Simulation summary

## Al12TaMg16 [I-43m, No. 217]
r²SCAN results
electrons per atom (filled shells, Ta 5d): 4.3
band centre from the Fermi level (filled shells, Ta 5d): -2.01 eV
electrons per atom (filled shells, Al 3p): 3.0
band centre from the Fermi level (filled shells, Al 3p): -3.43 eV

## C4H11B10ClNO3Re [P1, No. 1]
r²SCAN+rVV10 results
electrons per atom (filled shells, Cl 3p): 5.3
band centre from the valence band top (filled shells, Cl 3p): -1.89 eV

## TiCeKO4 [P4/nmm, No. 129]
r²SCAN+U results
electrons per atom (filled shells, K 3p): 5.9
band centre from the valence band top (filled shells, K 3p): -14.62 eV
electrons per atom (filled shells, Ce 5d): 1.2
band centre from the valence band top (filled shells, Ce 5d): -4.85 eV
electrons per atom (filled shells, Ce 4f): 1.2
band centre from the valence band top (filled shells, Ce 4f): -0.55 eV

## Zn4Cu4Ir [I4/mmm, No. 139]
r²SCAN results
electrons per atom (filled shells, Ir 5d): 8.6
band centre from the Fermi level (filled shells, Ir 5d): -2.77 eV
electrons per atom (filled shells, Cu 3d): 9.8
band centre from the Fermi level (filled shells, Cu 3d): -3.35 eV
electrons per atom (filled shells, Zn 3d): 10
band centre from the Fermi level (filled shells, Zn 3d): -7.85 eV

## C18H16Cl2N2O10 [P-1, No. 2]
r²SCAN+rVV10 results
electrons per atom (filled shells, C 2p): 2.6
band centre from the valence band top (filled shells, C 2p): -5.46 eV
electrons per atom (filled shells, H 1s): 0.7
band centre from the valence band top (filled shells, H 1s): -5.84 eV
electrons per atom (filled shells, O 2p): 4.5
band centre from the valence band top (filled shells, O 2p): -4.28 eV

## BaCN2 [Pnma, No. 62]
r²SCAN results
electrons per atom (filled shells, Ba 5p): 6.0
band centre from the valence band top (filled shells, Ba 5p): -11.47 eV
electrons per atom (filled shells, C 2p): 2.0
band centre from the valence band top (filled shells, C 2p): -4.39 eV
electrons per atom (filled shells, N 2p): 4.2
band centre from the valence band top (filled shells, N 2p): -2.65 eV

## PdNiBaAs2 [I-4m2, No. 119]
r²SCAN results
electrons per atom (filled shells, As 4s): 1.7
band centre from the Fermi level (filled shells, As 4s): -11.42 eV
electrons per atom (filled shells, As 4p): 4.0
band centre from the Fermi level (filled shells, As 4p): -3.52 eV

## LiGaV4O8 [I-4]
r²SCAN+U results
electrons per atom (filled shells, Ga 4s): 0.5
band centre from the valence band top (filled shells, Ga 4s): -7.86 eV
electrons per atom (filled shells, Ga 4p): 0.7
band centre from the valence band top (filled shells, Ga 4p): -6.07 eV
electrons per atom (filled shells, V 3d): 3.1
band centre from the valence band top (filled shells, V 3d): -2.44 eV

## MgIrIn [Pmmm]
r²SCAN results
electrons per atom (filled shells, Ir 5d): 8.4
band centre from the Fermi level (filled shells, Ir 5d): -2.65 eV
electrons per atom (filled shells, In 5s): 1.2
band centre from the Fermi level (filled shells, In 5s): -6.37 eV
electrons per atom (filled shells, In 5p): 2.3
band centre from the Fermi level (filled shells, In 5p): -3.58 eV

## Pt9Pd2Cr [P4/mmm, No. 123]
r²SCAN results
electrons per atom (filled shells, Cr 3d): 4.8
band centre from the Fermi level (filled shells, Cr 3d): -2.23 eV
electrons per atom (filled shells, Pd 4d): 9.2
band centre from the Fermi level (filled shells, Pd 4d): -2.79 eV
electrons per atom (filled shells, Pt 5d): 8.9
band centre from the Fermi level (filled shells, Pt 5d): -3.43 eV

## PuTl2O2Cl4 [C2/m, No. 12]
r²SCAN+U results
electrons per atom (filled shells, Pu 5f): 4.9
band centre from the valence band top (filled shells, Pu 5f): -2.31 eV
electrons per atom (filled shells, O 2p): 4.1
band centre from the valence band top (filled shells, O 2p): -3.58 eV
electrons per atom (filled shells, Cl 3p): 5.4
band centre from the valence band top (filled shells, Cl 3p): -1.43 eV

## Ba5(BO3)3(CN) [C2221]
r²SCAN results
electrons per atom (filled shells, O 2p): 5.2
band centre from the valence band top (filled shells, O 2p): -2.25 eV
electrons per atom (filled shells, N 2p): 3.7
band centre from the valence band top (filled shells, N 2p): -4.17 eV